{"formula": "thermal ALD of Rh on Rh(111) from Rh(cod)Cp, then O2", "case": "doses: 10 Pa for 2 s then 100 Pa for 10 s, with 5 s purges, cod: 1,5-cyclooctadiene", "xc": "a mean-field microkinetic model on optB88-vdW//rev-vdW-DF2 (worse than guessing on published processes)", "remark": "this model missed its lab check; the model has no sink for the precursor's carbon, so any that stays limits growth; no growth of Rh, with solid C favoured; that may be false, as this functional puts deposition too far uphill", "net growth per cycle of rhodium at a deposition temperature of 100 °C [atoms/nm²]": 0.00, "net growth per cycle of rhodium at a deposition temperature of 200 °C [atoms/nm²]": 0.00}